Calculated properties

ε-TaN(10-11) surface reaction Ta(CH3)3(NH2)Cl2(ad) + H(ad) → Ta(CH3)2(NH2)Cl2(ad) + CH4(ad) (N termination) by harmonic transition-state theory on r²SCAN+rVV10//rev-vdW-DF2 (remark: the same calculation in rev-vdW-DF2 missed its lab check on barriers; a bond is so stretched that an adsorbate may be little more than its pieces; a pose with a barely broken bond is lower; the barrier may be far too high, as the path may not begin at the reactant's lowest pose; the path may not begin at the reactant's pose) -> log10(kf/s⁻¹) at 200 °C, per site at unit coverages -2.2, log10(kf/s⁻¹) at 300 °C, per site at unit coverages 0.6, log10(kf/s⁻¹) at 400 °C, per site at unit coverages 2.5
the reaction CO2* → CO* + O* on Ni/Si-terminated NiSi(111) by harmonic transition-state theory on r²SCAN+rVV10//rev-vdW-DF2 (remark: the same calculation in rev-vdW-DF2 missed its lab check on barriers) -> log10 k_fwd (s⁻¹) at 200 °C 7.5, log10 k_fwd (s⁻¹) at 300 °C 8.5, log10 k_fwd (s⁻¹) at 400 °C 9.3, log10 of the reverse reaction rate per site in s⁻¹ at unit coverages and 300 °C 2.1, reactive sticking coefficient at 300 °C (log10) 0.0
reaction Ti(N(CH3)2)2Cl2* → Ti(CH3NCH2)(N(CH3)2)Cl2* + H* on Al-terminated Al3Ti(110) by harmonic transition-state theory on rev-vdW-DF2 (remark: this method missed its lab check on barriers) -> log10 k_fwd (s⁻¹) at 200 °C -2.1, log10 k_fwd (s⁻¹) at 300 °C 0.6, log10 k_fwd (s⁻¹) at 400 °C 2.4, log10 of the reverse reaction rate per site in s⁻¹ at unit coverages and 300 °C 3.7, reactive sticking coefficient at 300 °C (log10) -2.7
decomposition of chemisorbed or physisorbed AlH2(CH3) to surface-bound AlH(CH3) and H on Al/Co-terminated CoAl(110) by harmonic transition-state theory on RPBE//rev-vdW-DF2 -> log10 k_fwd (s⁻¹) at 200 °C 13.0, log10 k_fwd (s⁻¹) at 300 °C 13.1, log10 k_fwd (s⁻¹) at 400 °C 13.1, log10 of the reverse reaction rate per site in s⁻¹ at unit coverages and 300 °C 11.9, reactive sticking coefficient at 300 °C (log10) 0.0
decomposition of chemisorbed or physisorbed Ti(NH)Br to surface-bound Ti(NH) and Br on N/Ti-terminated TiN(100) by harmonic transition-state theory on RPBE//rev-vdW-DF2 -> log10 k_fwd (s⁻¹) at 200 °C -1.1, log10 k_fwd (s⁻¹) at 300 °C 1.3, log10 k_fwd (s⁻¹) at 400 °C 3.0, log10 of the reverse reaction rate per site in s⁻¹ at unit coverages and 300 °C 12.4
the reaction CHCCHC* → CCHCC* + H* on Ir(211) by harmonic transition-state theory on rev-vdW-DF2 (remark: this method missed its lab check on barriers) -> log10 k_fwd (s⁻¹) at 200 °C 3.2, log10 k_fwd (s⁻¹) at 300 °C 5.0, log10 k_fwd (s⁻¹) at 400 °C 6.3, log10 of the reverse reaction rate per site in s⁻¹ at unit coverages and 300 °C 4.9
CH3C(CH)N* → CH3C(C)N* + H* on Mo(321) by harmonic transition-state theory on RPBE//rev-vdW-DF2 -> log10 k_fwd (s⁻¹) at 200 °C 6.6, log10 k_fwd (s⁻¹) at 300 °C 7.7, log10 k_fwd (s⁻¹) at 400 °C 8.5, log10 of the reverse reaction rate per site in s⁻¹ at unit coverages and 300 °C 3.6
surface reaction H2* → 2 H* over the Si-terminated (110) plane of Mo3Si by harmonic transition-state theory on r²SCAN+rVV10//rev-vdW-DF2 (remark: the same calculation in rev-vdW-DF2 missed its lab check on barriers) -> log10 k_fwd (s⁻¹) at 200 °C 11.1, log10 k_fwd (s⁻¹) at 300 °C 11.4, log10 k_fwd (s⁻¹) at 400 °C 11.6, log10 of the reverse reaction rate per site in s⁻¹ at unit coverages and 300 °C 13.1, reactive sticking coefficient at 300 °C (log10) -0.4